When an O atom (bonded to 1 In and 2 Ga; 3.98 Å from the defect) at interstitial H (charge -1; as H on metal; nearest metals Ga at 1.7 Å, Zn at 1.7 Å, Ga at 3.0 Å, In at 3.3 Å and Ga at 3.4 Å) in a-InGaZnO$_{4}$ is calculated with LAK on r2SCAN geometries (remark: such values missed their lab check; a learned potential made the glass; the structure isn't a minimum in HSE06; usually not the lowest form at this charge), the C_Q (e²qQ/h) of ¹⁷O is 4.22 MHz.